Calculated properties

tetragonal zircon BiVO4 (space group I41/amd), -1.2% uniaxial strain along [110] | GLLB-SC | calculated smallest direct gap 3.871 eV